First-principles data

Formula & System & Theory & Remark & Longitudinal surface stress along the 7.14 Å edge of the surface cell (negative if compressive) [N/m] & Surface stress f$_{⊥}$ (perpendicular to the 7.14 Å cell edge, positive for tension) [N/m] & Absolute in-plane shear surface stress parallel to the 7.14 Å cell edge [N/m] \\
\hline
free-standing (111) slab of polar orthorhombic (Pca21) Hf$_{0.5}$Zr$_{0.5}$O$_{2}$ with 2 cation layers & polar axis: c, ordering: alternate Hf and Zr planes, adsorbates per 45 Å²: 1 OH⁻ on positive face, 1 H⁺ on negative face & r²SCAN+rVV10 & not checked against measurements & 5.08 & 2.88 & 0.14 \\